film of CaGe on 4H-SiC(0001)
functional: r²SCAN with HSE06 band edges
remark: this method failed its lab check
φBn: 0.77 eV
φBp: 2.37 eV